DFT results

According to r2SCAN+rVV10, yttrium sulfide (Ia-3) has a gap slope with pressure of -30.7 meV/GPa, a calculated gap slope with log volume of 2.15 eV, a calculated least direct gap slope with log volume of 2.15 eV and a hydrostatic bulk modulus of 69.9 GPa. At the r²SCAN level, SrIr<sub>2</sub>Si<sub>2</sub> (P4/nmm) shows a states at the Fermi level per eV per atom of its element (Sr 4d) of 0.35, a states at the Fermi level per eV per atom of its element (Ir 5d) of 0.37 and a states at the Fermi level per eV per atom of its element (Si 3p) of 0.32. At the r²SCAN level, Sr2Cu3AuAs4 (P-4m2) shows a states at Fermi level with spin-orbit coupling of 0.37 per eV per atom. At the r²SCAN level, ordered Zn<sub>2</sub>Ga<sub>0.5</sub>Al<sub>2.5</sub> (C2/m) shows a unscreened plasma energy of free electrons of 10.98 eV, a least unscreened plasma energy over polarisations of 9.39 eV, a lowest plasmon of 14.32 eV, a plasmonic quality −ε1/ε2 at 633 nm of 2.7, a sunlight absorbed by an opaque piece of 8 % and a daylight through a 10 nm film of 10 %. According to r²SCAN, CaMg10Ag2 (Fmmm) has a mean Bader basin volume (Ca) of 17.1 Å³, a mean Bader basin volume (Mg) of 14.9 Å³ and a mean Bader basin volume (Ag) of 44.4 Å³. At the r²SCAN level, AuTaF<sub>6</sub> (R-3) shows a hole mass (in the ab plane) of 6.4 m_e and a hole mass (along c) of 3.7 m_e. At the r2SCAN+U level, NaCoF6 (R-3m) shows an energy above hull of 19 meV/atom and a density of 3.41 g/cm³. According to r2SCAN+U, Na<sub>2</sub>PuBr<sub>2</sub>Cl<sub>4</sub> (C2/m) has a net moment of 0.44 μB per atom.